First-principles data

r2SCAN with spin–orbit coupling predicts that valence-band holes in MgNb$_{2}$O$_{6}$ (space group No. 60) has a Seebeck coefficient at 300 K (doping 1e+18 per cm³) of 724 μV/K, a Seebeck coefficient at 300 K (doping 1e+19 per cm³) of 526 μV/K, a Seebeck coefficient at 300 K (doping 1e+20 per cm³) of 334 μV/K and a Seebeck coefficient at 300 K (doping 1e+21 per cm³) of 167 μV/K.
HSE06 with spin–orbit coupling predicts that electron carriers in ordered CdSe$_{0.5}$S$_{0.5}$ (space group No. 122) has a Seebeck coefficient at 300 K (doping 1e+18 per cm³) of -245 μV/K, a Seebeck coefficient at 300 K (doping 1e+19 per cm³) of -89 μV/K and a Seebeck coefficient at 300 K (doping 1e+20 per cm³) of -24 μV/K.
r2SCAN with spin–orbit coupling predicts that valence-band holes in BaMg(CO$_{3}$)$_{2}$ (space group No. 167) has a Seebeck coefficient at 300 K (doping 1e+18 per cm³) of 629 μV/K, a Seebeck coefficient at 300 K (doping 1e+19 per cm³) of 431 μV/K, a Seebeck coefficient at 300 K (doping 1e+20 per cm³) of 238 μV/K and a Seebeck coefficient at 300 K (doping 1e+21 per cm³) of 83 μV/K.
r2SCAN with spin–orbit coupling predicts that valence-band holes in C$_{6}$H$_{8}$O$_{4}$Zn (space group No. 2) (remark: The holes are so heavy that they may hop rather than move in bands, which the calculation assumes) has a Seebeck coefficient at 300 K (doping 1e+18 per cm³) of 670 μV/K, a Seebeck coefficient at 300 K (doping 1e+19 per cm³) of 472 μV/K, a Seebeck coefficient at 300 K (doping 1e+20 per cm³) of 276 μV/K and a Seebeck coefficient at 300 K (doping 1e+21 per cm³) of 100 μV/K.
HSE06 with spin–orbit coupling gives holes in Sr2HfSnO6 (space group P21/c) a Seebeck coefficient at 300 K (doping 1e+18 per cm³) of 752 μV/K, a Seebeck coefficient at 300 K (doping 1e+19 per cm³) of 554 μV/K, a Seebeck coefficient at 300 K (doping 1e+20 per cm³) of 356 μV/K and a Seebeck coefficient at 300 K (doping 1e+21 per cm³) of 167 μV/K.
HSE06 with spin–orbit coupling gives electron carriers in CuScTiS$_{4}$ (space group No. 74) a Seebeck coefficient at 300 K (doping 1e+18 per cm³) of -347 μV/K, a Seebeck coefficient at 300 K (doping 1e+19 per cm³) of -170 μV/K, a Seebeck coefficient at 300 K (doping 1e+20 per cm³) of -69 μV/K and a Seebeck coefficient at 300 K (doping 1e+21 per cm³) of -38 μV/K.
r2SCAN with spin–orbit coupling gives electron carriers in BaAgBi (space group No. 194) (remark: The undoped crystal's own electrons and holes change the coefficient by 10 μV/K or more up to 10¹⁹ per cm³ at 300 K, up to 10²⁰ at 600 K and up to 10²⁰ at 900 K, and the second set's often at heavier doping and lower temperature too. Those values hang on the overlap, and on giving electrons and holes the same relaxation time. r2SCAN can close a real gap) a Seebeck coefficient at 300 K (doping 1e+18 per cm³) of -32 μV/K, a Seebeck coefficient at 300 K (doping 1e+19 per cm³) of -97 μV/K, a Seebeck coefficient at 300 K (doping 1e+20 per cm³) of -116 μV/K and a Seebeck coefficient at 300 K (doping 1e+21 per cm³) of -32 μV/K.
HSE06 with spin–orbit coupling predicts that valence-band holes in ordered In$_{0.5}$Al$_{0.5}$N (space group No. 33) has a Seebeck coefficient at 300 K (doping 1e+18 per cm³) of 647 μV/K, a Seebeck coefficient at 300 K (doping 1e+19 per cm³) of 451 μV/K, a Seebeck coefficient at 300 K (doping 1e+20 per cm³) of 267 μV/K and a Seebeck coefficient at 300 K (doping 1e+21 per cm³) of 116 μV/K.